DFT results

Mg3ZnSi2O8 (space group R-3m) by SevenNet-0 (machine-learned potential) → K_0 173 GPa
GaLiO2 (space group P4/mmm, #123), -0.8% uniaxial strain along [001] by LDA → lowest optical phonon frequency at Γ (imaginary shown as negative) 128.9 1/cm